Simulation summary

Task: estimate the r2SCANh result for Sc6Nb2C7 in Fm-3m.
Answer: computed band gap 0.00 eV

Task: estimate the hybrid DFT (HSE06) result for K9HC13O(OH)8 in P-1.
Answer: computed band gap 0.21 eV

Task: estimate the r2SCAN+rVV10 result for Mg(OH)F in P-3m1.
Answer: computed band gap 5.87 eV

Task: estimate the PBE0 result for Ba31O30(OH)Br in P1.
Answer: computed band gap 4.24 eV

Q: What does r2SCAN+rVV10 give for CsKSi2 in I41/acd?
A: The computed band gap is 1.27 eV.

Q: What does r2SCAN+rVV10 give for NiGaS2Cl in Cc?
A: The computed band gap is 1.63 eV.

Task: estimate the hybrid DFT (HSE06) result for Hf3SiO8 in P-43m.
Answer: computed band gap 6.06 eV

Task: estimate the HSE06 with spin-orbit coupling result for Ca5Bi2O2 in Imma.
Answer: computed band gap 1.18 eV

Q: What does DFT (r2SCAN) give for Lu4Co6NiGa in R-3m?
A: The computed band gap is 0.00 eV.

Q: What does hybrid DFT (HSE06) give for K2Au in P63/mmc?
A: The computed band gap is 0.00 eV.

Task: estimate the DFT (r2SCAN) result for MnCo10Al9 in I4/m.
Answer: computed band gap 0.00 eV

Task: estimate the evGW0 result for chalcopyrite AgAlS2.
Answer: computed band gap 3.67 eV
Measurements on AgAlS2 (I-42d) find a band gap of 3.13 eV (chalcopyrite).

Q: What does r2SCAN+rVV10 give for MnIn31As31Se in R3m?
A: The computed band gap is 0.15 eV.

Task: estimate the HSE06+D3 result for GeO2 in P63/mmc.
Answer: computed band gap 2.72 eV
Experiment gives GeO2 (amorphous) an optical gap of 5.6 eV (absorption edge, fused glass).

Q: What does hybrid DFT (HSE06) give for Li2WO4·H2O in Pna21?
A: The computed band gap is 6.63 eV.

Task: estimate the DFT (r2SCAN) result for V9Mn8Fe2 in R3.
Answer: computed band gap 0.00 eV

Q: What does DFT (r2SCAN) give for Al3BC in P63cm?
A: The computed band gap is 0.74 eV.

Q: What does r2SCAN+rVV10 give for MgSb6 in P-31m?
A: The computed band gap is 0.00 eV.

Task: estimate the hybrid DFT (HSE06) result for RaBaCuScO3Te in P4/nmm.
Answer: computed band gap 2.08 eV

Q: What does an optimally tuned hybrid with spin-orbit coupling give for Ba2Ti3O8 in Pmmn?
A: The computed band gap is 4.31 eV.

Task: estimate the hybrid DFT (HSE06) result for GaGeSe in R-3m.
Answer: computed band gap 1.03 eV

Q: What does hybrid DFT (HSE06) give for VPtAl in F-43m?
A: The computed band gap is 0.84 eV.

Task: estimate the hybrid DFT (HSE06) result for Al4IrF15 in R-3c.
Answer: computed band gap 4.86 eV

Task: estimate the HSEsol result for Al31Bi2Sb15As16 in P1.
Answer: computed band gap 0.64 eV

Q: What does r2SCAN+rVV10 give for NiTe3 in C2/m?
A: The computed band gap is 0.00 eV.

Q: What does DD-RSH-CAM with spin-orbit coupling give for monoclinic fergusonite LuNbO4?
A: The computed band gap is 6.30 eV.

Task: estimate the G0W0 with spin-orbit coupling result for BePo in P63mc.
Answer: computed band gap 1.98 eV

Q: What does r2SCAN+rVV10 give for In2Al4AsP5 in Cm?
A: The computed band gap is 1.97 eV.

Task: estimate the HSEsol result for Ag8In8SbTe7S7At in P1.
Answer: computed band gap 0.49 eV

Task: estimate the r2SCAN+rVV10 result for MgZnBe3Se3S2 in Cmc21.
Answer: computed band gap 3.09 eV

Q: What does hybrid DFT (HSE06) give for Mg7Zn8AlOF31 in Cm?
A: The computed band gap is 5.47 eV.

Q: What does hybrid DFT (HSE06) give for Cu2MoO4 in Fddd?
A: The computed band gap is 2.54 eV.